| formula | case | method | remark | lowest segregation energy, referenced to a substitutional site in bulk HfO2 (negative values favour segregation) [eV] |
|---|---|---|---|---|
| (100) twin boundary in monoclinic HfO2 with Zr substituted on a Hf site | charge state 0, single solute atom in a 1.10 nm² boundary cell | HSE | not checked against measurements | 0.00 |